Simulation summary

reaction MoCp(CO)2* → Mo(CO)2* + (Cp)* on Mo(110) precovered with 11.4 O per nm², 1.75 nm² cell by RPBE//rev-vdW-DF2 (remark: the layer rearranges into a higher form than its reference, and a lower one may exist; the layer has a lower arrangement that the search missed; the barrier may be far too high, as the path may not begin at the reactant's lowest pose) -> reverse activation barrier from the separately adsorbed products 1.85 eV
the reaction Ti(cyclo[CCHCHCHCH])* → Ti* + cyclo[CCHCHCHCH]* on Si-terminated C54-TiSi2(111) precovered with 2.2 Ti(Cp) per nm², 1.82 nm² cell by rev-vdW-DF2 (remark: this method missed its lab check on clean surfaces' barriers; the program warned about an electronic state; only an estimate, as no saddle converged) -> reverse activation barrier from the separately adsorbed products 0.32 eV
the reaction HCl* → Cl* + H* on Al-terminated θ-CuAl2(001) precovered with 5.5 Cl per nm², 1.46 nm² cell by optB88-vdW//rev-vdW-DF2 (remark: the same calculation in rev-vdW-DF2 missed its lab check on clean surfaces' barriers) -> reverse activation barrier from the separately adsorbed products 1.23 eV
reaction SiCH3* + H* → CH4* + Si* on Si-terminated tetragonal MoSi2(112) precovered with 14.5 O per nm², 1.24 nm² cell by optB88-vdW//rev-vdW-DF2 (remark: the same calculation in rev-vdW-DF2 missed its lab check on clean surfaces' barriers; the surface itself rearranges; the layer rearranges into a higher form than its reference, and a lower one may exist; the layer has a lower arrangement that the search missed; may include a further rebuilding of the surface; the products may have a lower form, or attract) -> reverse activation barrier from the separately adsorbed products 0.98 eV
surface reaction Ru(PF3)5_ads → Ru(PF3)4_ads + PF3_ads on Ru(0001) with a N precoverage of 3.8 × 10¹⁴ atoms/cm², 1.59 nm² cell by rev-vdW-DF2 (remark: this method missed its lab check on clean surfaces' barriers; an adsorbed state may be short-lived; the barrier may be too high, as the path starts above the reactants' lowest state; further bonds break past the saddle) -> reverse activation barrier from the separately adsorbed products 3.20 eV
the reaction IrF2* + H* → IrF* + HF* on Ir(211) precovered with 3.7 N per nm², 1.09 nm² cell by optB88-vdW//rev-vdW-DF2 (remark: the same calculation in rev-vdW-DF2 missed its lab check on clean surfaces' barriers) -> reverse activation barrier from the separately adsorbed products 0.57 eV, change in transition-state energy from the clean surface, with both energies relative to the gas 0.21 eV
surface reaction C2H4_ads → CH2CH_ads + H_ads on Rh(111) with 6.0 × 10¹⁴ cm⁻² of preadsorbed CH3C, 1.01 nm² cell by RPBE//rev-vdW-DF2 -> reverse activation barrier from the separately adsorbed products 0.71 eV, change in transition-state energy from the clean surface, with both energies relative to the gas 0.88 eV
splitting of surface-bound Si2Cl6 into adsorbed SiCl2SiCl3 and one chlorine adatom on the silicon-terminated (111) face of CoSi2 precovered with 2.7 cobalt atoms per square nanometer, 1.12 nm² cell by RPBE//rev-vdW-DF2 (remark: an adsorbate has partly split; DFT didn't follow the whole path; the saddle is mainly another motion than the bond's breaking) -> reverse activation barrier from the separately adsorbed products 1.41 eV
reaction HCl* → Cl* + H* on Co/Si-terminated CoSi(100) precovered with 8.5 Cl per nm², 1.17 nm² cell by rev-vdW-DF2 (remark: this method missed its lab check on clean surfaces' barriers; the surface itself rearranges; the layer rearranges into a higher form than its reference, and a lower one may exist) -> reverse activation barrier from the separately adsorbed products 0.44 eV